Calculated properties

We ran PBEsol on HSE06 geometries on a pair made of a vacant Si site and a substitutional N impurity at the C site in 4H-carborundum (4H polytype, charge 0, spin 3/2, on the hexagonal site of C and the quasi-cubic site of Si, about Cs symmetry) (remark: such values missed their lab check; a state with opposed spins is lower; not HSE06's ground state; not corrected for spin contamination; values under 150 MHz may be the supercell's) and found that its spin-spin contribution to the zero-field splitting D is 984 MHz and its unsigned ZFS E value (electron spin dipolar term only) is 49 MHz.